Simulation summary

When HfPbSe₃Te (#156) is calculated with rVV10, the electronic density of states near the Fermi level (within about 0.2 eV) is 0.310 states/eV per atom.
When TiMoSSe₃ (#156) is calculated with vdW-DF-cx, the electronic density of states near the Fermi level (within about 0.2 eV) is 0.322 states/eV per atom.
We ran HSE06 on Ir₄In₄AlB (#12) and found that its electronic density of states near the Fermi level (within about 0.2 eV) is 0.266 states/eV per atom.
When SrMgIn₂Zn₂ (#164) is calculated with HSE06, the electronic density of states near the Fermi level (within about 0.2 eV) is 0.330 states/eV per atom.